First-principles data

1. C9H6Cl3NO (P21/c): r2SCAN+rVV10 C 2p electron count per atom (filled states) 2.6, DOS-weighted average of E − E_VBM over occupied C 2p states -5.10 eV, H 1s electron count per atom (filled states) 0.7, DOS-weighted average of E − E_VBM over occupied H 1s states -5.79 eV, O 2p electron count per atom (filled states) 4.6, DOS-weighted average of E − E_VBM over occupied O 2p states -3.69 eV
2. Sc2Zn3Al3 (Amm2): r2SCAN meta-GGA ε_2^inter(3 eV) 15, ε_2^inter(5 eV) 11
3. Ca3MgGa2 (P4/mmm): r2SCAN meta-GGA main component V_zz of the EFG tensor at Mg 0.13 ×10²¹ V/m², Mg quadrupolar asymmetry parameter η_Q 0.00, magnitude of the Mg quadrupole coupling constant 0.636 MHz, highest-frequency Mg NQR line 0.191 MHz, main component V_zz of the EFG tensor at Ga -1.34 ×10²¹ V/m², Ga quadrupolar asymmetry parameter η_Q 0.00
4. HfTiZn6 (P-6m2): r2SCAN meta-GGA Hf 5d electron count per atom (filled states) 4.2, hafnium 5d band centre (filled states only, Fermi level at zero) -2.21 eV, Ti 3d electron count per atom (filled states) 3.4, titanium 3d band centre (filled states only, Fermi level at zero) -1.46 eV, Zn 3d electron count per atom (filled states) 9.9, zinc 3d band centre (filled states only, Fermi level at zero) -7.54 eV
5. Ca3PbI8 (R-3m): r2SCAN+rVV10 calculated minimum vertical band gap in the presence of SOC 2.90 eV
6. Cs2SiCl5F (I4mm): r2SCAN+rVV10 volume per atom 27.8 Å3/atom
7. ordered K0.5Li0.5GaH4 (R-3): r2SCAN meta-GGA formation enthalpy -0.20 eV/atom
8. Rb3CuMn2Cl9 (C2/m): r2SCAN+U magnitude of the Mn quadrupole coupling constant 15.4 MHz, highest-frequency Mn NQR line 4.61 MHz